zinc-blende indium arsenide (F-43m, no. 216), tin dopant on an arsenic site (SnAs), charge state +1, 2 unpaired electrons, free-carrier scattering neglected, defect concentration 1 × 10²⁰ cm⁻³ | r2SCAN + T-matrix and Boltzmann transport (remark: this method missed its lab check on dopants that give free carriers; the defect's scattering is probably a little low; leaves out scattering by the defect's spin or reorientation; rough, as its electronic state depends on the k-points; the host's gap nearly or wholly closes in this functional; sensitive to a small gap between the defect's levels) | drop in κ_lat at T = 300 K: 51 % | excess thermal resistivity at 300 K: 42 m K/kW
beta-silicon carbide, manganese in an interstitial position (Mnᵢ), net charge +1 per defect, number density 1 x 10^20/cm^3, scattering by free charge carriers excluded | r2SCAN + T-matrix and Boltzmann transport (remark: this method missed its lab check on dopants that give free carriers; the defect's scattering is probably a little low; may not be converged in the phonon mesh) | drop in κ_lat at T = 300 K: 49 % | excess thermal resistivity at 300 K: 1.9 m K/kW